Calculated properties

Formula, Symmetry, Functional, Average interband ε₂ between 800 and 2500 nm
Bi2PtSe2Sn2, C2/m, r2SCAN+rVV10, 25
Au9BaCa2, R-3m, r2SCAN, 47
PTaV, P-62m, r2SCAN, 42
La2SbSe5, Pbam, r2SCAN+rVV10, 4.5